Compound; Symmetry; System; Method; Calculated band-gap energy [eV]; measured
ordered Mg₀.₄Zn₀.₆O; R3m; (0001) in-plane biaxial strain of +1.6%; DFT (PBEsol); 1.18; Mg0.4Zn0.6O (alloy, wurtzite, P63mc): optical gap 4.35 eV (film, 298 K, direct-gap plot, excitonic edge, barrier layer, optical transmittance)
Mg₁₄ZnSn; Amm2; -; DFT (PBE); 0.00; -